DFT results

| formula | space group | case | method | remark | result |
|---|---|---|---|---|---|
| Ga3AlPAs3 | P3m1 | +2% biaxial strain in the (0001) plane | DFT (r2SCAN) | - | volume per atom 22.9 Å³ per atom |
| ordered Ga0.5Al0.5P | Pmm2 | - | vdW-DF2 | doubtful: it includes the strain energy of another functional's geometry | ΔH_f -0.61 eV per atom |
| KRb3Mg4Bi4 | I4mm | - | DFT (r2SCAN) | - | electron effective mass 0.10 m_e |
| In4GaN4Sb | R3m | - | DFT-PBEsol | - | lowest zone-center optical phonon frequency (negative if imaginary) 20.66 cm^-1 |
| ordered Al1.5Ga0.5O3 | Pc | -2% uniaxial strain along [010] | PET-OMat-S (machine-learned potential) | - | strain energy E_s 4.037 meV per atom; uniaxial stress (tension positive) -7.416 GPa |
| ScGa2AlN4 | I-4 | - | r2SCAN+rVV10 | - | electron effective mass 0.39 m_e |
| ordered InAs0.4Sb0.6 | R3m | - | r2SCAN+SOC | - | ΔH_f -0.28 eV per atom |
| Hf4RhPd | P4/mmm | - | PET-MAD-S 1.6 (machine-learned potential) | without LO-TO splitting | top zone-centre optical mode 163 cm^-1 |